DFT results

Hf2Zr2N3 (hafnium zirconium nitride) in C2/m, no. 12 was studied in r2SCAN meta-GGA, where its width of the energy range where the principal components of Re ε differ in sign equals 0.00 eV and its interband ε2 averaged over 800–2500 nm equals 35.